crystal  symmetry  theory  remark  lowest optical phonon frequency at Γ (imaginary shown as negative) [cm-1]
Sn3Ge4C  P3m1  SevenNet-0 (machine-learned potential)  doubtful: it relaxed to a cell whose proportions differ from the given one's by over 8%  14.01